Simulation summary

Formula; Symmetry; Case; expt.; Method; Remark; Computed band gap [eV]
LiCd₂GaS₄ (lithium cadmium gallium sulfide); I4̄2m; -; -; DFT (PBEsol); -; 1.93
W2NiIr3Co2; Pm; -; -; v2-sregTM; -; 0.00
(110) thortveitite-type Ca₂As₂O₇ surface; C2/m; 16.6 Å thick layer; -; HISS; doubtful: the cells may differ in a second way, such as a distortion that only some of them made, so their differences needn't come from the stated change; 6.69
(101̄0) intermetallic ScPd₄Ga₂Al surface; R3̄m; 6.3 Å thick layer; -; HSE12; -; 0.00
intermetallic LaIrSn₃; -; slab cut parallel to the (100) plane, thickness ≈ 10 Å, indices referred to the ordered cell; -; BLYP; -; 0.00
FeAsSe; P21/c; (010) surface, 8.7 Å film; bulk FeAsSe (arsenopyrite type, P21/c): band gap = 0.6 eV (ceramic, thermal gap, from data at 600-900 K, resistivity versus temperature); HLE16; -; 0.00
(100) intermetallic Pt₄Cu₃Sn surface; I4/mmm; 10.0 Å thick layer; -; DFT (PBEsol); -; 0.00
WNiSi; Pnma; (001) surface, 6.9 Å film; -; HSE06 hybrid DFT; -; 0.00